Calculated properties

Calculations on Mg6ZnHgSe6Te2 [Cm] with r²SCAN+D3(BJ) (remark: doubtful: it includes the strain energy of another functional's geometry) yield an E_form of -1.13 eV per atom.
With HSE06, we obtain for a neutral oxygen vacancy defect (Vac_O) (2-fold site) in orthorhombic dilithium sulfate [Cmcm] (42-atom cell) a maximum atomic displacement in the host lattice of 0.624 Å.